Calculated properties

Calculations on GeSiO4 in Cc with MACE-MPA-0 (machine-learned potential) yield an energy relative to the Cm order with 75% unlike pairs of -5.007 meV/atom.